tetragonal hafnium(II) hydride, neutral missing hydrogen atom (v_H), 48-atom cell, H-rich by PET-OMAD-S (machine-learned potential) => formation energy 0.9 eV
ordered Zr₀.₂Ti₀.₈N (I4/m, #87), neutral missing titanium atom (v_Ti), 30-atom cell, from the pure elements by SevenNet-l3i5 (machine-learned potential) => formation energy 3.0 eV